Calculated properties

## LaRuAs₂ (R3̄m)
PET-MAD-S 1.6 (machine-learned potential) results
lowest optical phonon frequency at Γ (imaginary shown as negative): 96.37 cm-1

## BeCd₃Te₄ (Amm2)
DFT (r2SCAN) results
lowest optical phonon frequency at Γ (imaginary shown as negative): 26.47 cm-1
mean high-frequency relative permittivity: 7.413
long-wavelength refractive index n∞ averaged over polarisation directions: 2.723

## chalcopyrite AgFeSe₂
DFT-PBEsol results
lowest optical phonon frequency at Γ (imaginary shown as negative): 26.28 cm-1

## MoCu₃ (Fm3̄m)
SevenNet-0 (machine-learned potential) results
lowest optical phonon frequency at Γ (imaginary shown as negative): 120.6 cm-1

## ScPtCuZn (I-4m2), on the lattice of ScPtPdZn
hybrid DFT (HSE06) results
lowest optical phonon frequency at Γ (imaginary shown as negative): 90.51 cm-1

## Ti2Rh (I4/mmm), -3% uniaxial strain along [001]
AM05 results
lowest optical phonon frequency at Γ (imaginary shown as negative): 181.9 cm-1

## NbNi3 (Pmmn)
DFT (r2SCAN) results
lowest optical phonon frequency at Γ (imaginary shown as negative): 142.0 cm-1

## Sr2ZnI6 (C2/m)
rVV10 results
lowest optical phonon frequency at Γ (imaginary shown as negative): -68.83 cm-1

## infinite-layer barium cuprate
PBEsol+D4 results
lowest optical phonon frequency at Γ (imaginary shown as negative): 138.8 cm-1

## Sb4SSeTe4 (Pm)
PET-OMAD-S+D3(BJ) (machine-learned potential) results
lowest optical phonon frequency at Γ (imaginary shown as negative): 53.77 cm-1

## Ti₂Pt₂Ni₂InAl (P4̄m2), at 3 GPa
DFT (r2SCAN) results
lowest optical phonon frequency at Γ (imaginary shown as negative): 69.35 cm-1

## Ca2Co3Pt (R-3m)
hybrid DFT (HSE06) results
remark: doubtful: the run may have ended in a false, metastable or unconverged electronic or spin state
lowest optical phonon frequency at Γ (imaginary shown as negative): 98.34 cm-1

## MgIr2 (Fd-3m)
MACE-MPA-0 (machine-learned potential) results
lowest optical phonon frequency at Γ (imaginary shown as negative): 11.04 cm-1

## LiFeI₄ (I4̄)
PET-OMat-S (machine-learned potential) results
remark: not the ground state
lowest optical phonon frequency at Γ (imaginary shown as negative): 22.17 cm-1

## LiScTe2 (P3m1)
PET-OMat-S (machine-learned potential) results
lowest optical phonon frequency at Γ (imaginary shown as negative): 75.31 cm-1

## bismuth tribromide (C2/m)
DFT (LDA) results
lowest optical phonon frequency at Γ (imaginary shown as negative): 24.53 cm-1